Calculated properties

* SrCa3Sb8 [Cm]: HSE06 enthalpy of mixing ΔH_mix from the P21/m end members SrSb₂ and CaSb₂ 4.518 meV atom⁻¹